Simulation summary

Compound & Functional & Mass density [g/cm^3] & ΔE vs. competing phases [meV/atom] & Cohesive energy [eV per atom] \\
\hline
spinel GeSi2N4 & r2SCAN meta-GGA & 5.01 & 95 & 5.44 \\